{"formula": "Ga adatom on a free-standing 1T-TiS₂ monolayer containing a single top-layer S vacancy", "case": "at the transition state for passing through", "xc": "r2SCAN+rVV10", "remark": "the spin state depends on the k-mesh", "Hirshfeld moment of Ga [μB]": 0.12, "net spin moment [μB]": 3.69}